## orthorhombic Lu3O7Ta (C2221)
r²SCAN results
G-modulus: 91 GPa
E: 230 GPa

## monoclinic O6Sn5 (P21/c)
r2SCAN+rVV10 results
bulk modulus: 34 GPa

## rhombohedral As2CdK4 (R-3m)
r²SCAN results
electronic part of the relative permittivity at the r²SCAN level: 4.74

## CsLiSe (P4/nmm)
TDDFT on the F centre (PBE0, in an embedded cluster) results
mean F-center absorption energy (TDDFT): 2.18 eV
lowest F-center absorption energy (TDDFT): 2.06 eV
F-center band splitting (TDDFT): 0.17 eV